Li2MgSiS4 (Pmn21, no. 31) was studied in strained cells' stresses (r2SCAN), where its P-wave modulus M as provided to AMSET equals 70 GPa.